Calculated properties

crystal & space group & case & theory & barrier for electrons from rutile TiO2 by HSE06 [eV] & barrier for holes from rutile TiO2 by HSE06 [eV] & limiting barrier from rutile TiO2 by HSE06 [eV] \\
\hline
Hf₂Br₆Cl & C2/m & (001) surface plane, against: TiO2 & band alignment (HSE06, as a correction to r2SCAN+rVV10) & 0.97 & -3.24 & -3.24 \\